glassy LaAlO3, reaction Al-O + H2O → Al-OH + H-O of one molecule with one Al-O bond, at one typical 1.78 Å bond of the attacked AlO4 unit, leaving O shared by 2 Al and 1 La, its other bonds at 114° and 122° to this one; PBE0-D3(BJ) on r2SCAN+rVV10 geometries (remark: barely checked against measurements; a learned potential made the glass; probably about 0.2 eV too low, to judge by coupled cluster on molecules; the search is unsure in glasses with a metal); transition-state energy (relative to the free gas and the empty glass) 1.17 eV
chlorinated monoclinic HfO2(-111), with 9.2 Cl per nm², top Hf atom (originally bonded to 4 O and 3 Cl) carrying 1 CH3COO (the surface has 1 Cl fewer), 1.31 nm² cell; r2SCAN+rVV10 (remark: includes the strain of a crowded layer); Bader charge of the Hf atom 2.56 e; total Bader charge of the ligands -0.69 e; outward displacement of the Hf atom 2.67 Å; length of the Hf atom's shortest bond to the surface 2.07 Å; number of the Hf atom's remaining bonds to the surface 2
the reaction CH3CHNH* → CH3CNH* + H* on Pt(111); rev-vdW-DF2 (remark: this method missed its lab check); activation barrier from the adsorbed reactant 0.68 eV; energy of the transition state relative to the gas-phase reactant -0.82 eV
AlH3(N(CH3)3) adsorbed on Al-terminated γ-TiAl(110) precovered with 3.7 CH3CH(CH3)O per nm², 1.37 nm² of surface per periodic cell; rev-vdW-DF2 (remark: this method missed its lab check on clean surfaces; the layer rearranges into a higher form than its reference, and a lower one may exist; it may split as it lands; the search may have missed a lower arrangement of the layer); adsorption energy (negative if bound) -0.64 eV; change in adsorption energy from the clean surface (positive if weaker) 1.26 eV